Computed values

A (0 1 0)-oriented surface of Ba2Zn2Al [C2/m] (9.9 Å thick) was studied in r²SCAN+SOC, where its density of states within about 0.2 eV of the Fermi level equals 0.604 states/eV per atom.